DFT results

fluorinated monoclinic HfO2(-111), with 18.3 F per nm², surface Hf atom (bonded to 3 O and 4 F, and to As of the adsorbate; 2.1 Å below the adsorbate-free surface's top heavy atom) beside intact adsorbed AsH3, coverage 0.76 per nm² by r2SCAN+rVV10 (remark: the surface is metastable, as it has a lower form; a bond of the surface opens) -> length of the shortest hafnium–oxygen bond 1.96 Å, longest Hf–O bond length 2.27 Å, length of the shortest hafnium–fluorine bond 2.04 Å, longest Hf–F bond length 2.38 Å, Hf–As(ads) bond length 3.07 Å